r2SCAN gives ScAlO3 perovskite a modulus of rigidity (G) of 132 GPa and a Young's modulus of 331 GPa. Experimentally, it has a shear modulus of 140 GPa (perovskite, isotropic aggregate).

r2SCAN predicts that Cu2CdGeS4 (space group I-42m) has a modulus of rigidity (G) of 30 GPa and a Young's modulus of 79 GPa.